DFT results

An O atom (neighbours In at 2.00 Å (which has 5 O), In at 2.05 Å (5 O), In at 2.11 Å (6 O)) in amorphous indium gallium zinc oxide with an atomic ratio of In:Ga:Zn = 2:1:1 (defect-free, melt-quenched sample 5, broadened by 1 eV, energy scale aligned to the experimental peak of ZnO) was studied in r²SCAN with half a core hole (remark: such values missed their lab check; a learned potential made the glass), where its O K-edge onset energy (σ = 0.25 Mb) equals 531.48 eV, its O K-edge absorption centroid position in the 528–548 eV window equals 538.63 eV, its location of the 1st of 2 maxima in the O K-edge absorption cross-section equals 533.8 eV and its position of the 2nd of 2 oxygen K-edge absorption peaks equals 538.5 eV.
Within r²SCAN, zirconium-doped wurtzite ZnO (4.17% of the cation sites) with 4.17% compensating cation vacancies (zero stress, one Zn44Zr2O48 special quasirandom structure (SQS)) (remark: not checked against measurements) is found to have a basal-plane static dielectric constant at fixed strain of 9.15 and a static dielectric constant along c at fixed strain of 10.96.
Within r²SCAN, an In atom (bonded to 6 O; to 5 O without the defect; 2.58 Å from the defect) at interstitial H (charge -1; as a hydroxyl; nearest metals Ga at 2.4 Å, Ga at 2.4 Å, Ga at 2.5 Å, In at 2.6 Å and Ga at 2.8 Å) in amorphous indium gallium zinc oxide with an atomic ratio of In:Ga:Zn = 1:4:1 (remark: not checked against measurements; a learned potential made the glass; metals trap two of the electrons, and in HSE06 such forms are almost never as stable as charge +1; includes a lasting rearrangement of the glass; without the cell's charged background, about 0.2 eV higher per unit of positive charge; with the core hole its sign may differ) is found to have an initial-state In 1s binding energy relative to the average for indium in the defect-free film of -0.34 eV and a ΔEB(In 1s, initial state) with respect to the same site in the defect-free cell of -0.32 eV.
A substitutional Si atom complexed with a substitutional N atom (SiC–NC) in carbon (C) in Fd-3m, #227 (charge 0, spin 1/2, about Cs symmetry, nucleus: C with 3 C at 1.48 to 1.49 Å, with the most spin) was studied in r²SCAN on HSE06 geometries, where its spin density integrated over the atom's Voronoi cell equals 0.584 electrons.
Within GGA-PBEsol, the band of the Ti-Cl stretch of Cl bonded to Ti (mixed with the Ti-Cl stretch of Cl bonded to Ga and Ti; Zn-O stretch of OH bonded to two Zn; the lower in wavenumber of 2 such; one mode per cell) at the reacting site after the step O-H* + TiCl4 → O-TiCl3* + HCl on amorphous InGaZnO4 with 6.9 OH per nm² (1.2 nm² cell) (remark: not checked against measurements; one small patch, and a learned potential made the glass; the product may have lower forms; less sure, as it couples to atoms that were held; rough, from few k-points) is found to have an IR intensity per cell summed over both in-plane directions of 120 km/mol.
The reaction O-In(NMe2)2* + H2O → O-In(NMe2)(OH)* + HNMe2 (co-reactant's ligand exchange; following O-H* + In(NMe2)3 → O-In(NMe2)2* + HNMe2; the grafted In is bonded to one O and one OH of the surface) on hydroxylated (110) face of rutile SnO2 with 4.7 terminal OH and 4.7 bridging OH per nm² (1.29 nm² slab cell) was studied in r²SCAN+rVV10 (remark: sensitive to the slab's thickness; the starting fragment isn't quite the equation's), where its difference in zero-point energy between the transition state and the adsorbed state equals -0.08 eV, its zero-point correction to ETS, with the separated reactants as the zero of energy equals 0.02 eV, its ZPE correction to the adsorption energy of the unreacted adsorbed state equals 0.10 eV and its change in zero-point energy from the separated reactants to the separated products equals 0.07 eV.
Diffusion of interstitial Ar in iridium (Ir) in Fm-3m, #225 (highest-lying saddle configuration for diffusion in 3D, argon neighboured by 4 Ir, host iridium dislodged from lattice sites) was studied in r²SCAN, where its d_min(Ar-Ir) equals 2.14 Å and its distance from Ar to the nearest ideal Ir lattice site (vacant) equals 1.07 Å.
Within PBEsol on HSE06 geometries, interstitial H (charge +1; 1.0 Å into the amorphous GeO2 from the interface; nearest its centre are H at 0.0 Å, O at 1.0 Å and O at 1.5 Å) in a stack of GeO2 on (001)-oriented Ge (remark: atoms' shifts narrowly missed their lab check; one small model of the interface) is found to have an initial-state contribution to the defect-induced O 1s binding-energy shift ΔEB of an individual atom 3.6 Å from the defect center (algebraically lower of 2 distinct shifts at that distance) of 0.27 eV, an initial-state O 1s core-electron binding energy shift (ΔCEBE) induced by the defect on one atom lying 3.6 Å from its centre, the higher in value of 2 classes at that radius of 0.38 eV, an initial-state contribution to the defect-induced O 1s binding-energy shift of an atom 3.7 Å from the defect's center of 0.61 eV and an initial-state contribution to the defect-induced Ge 2p binding-energy shift of an atom 3.7 Å from the defect's center of 0.28 eV.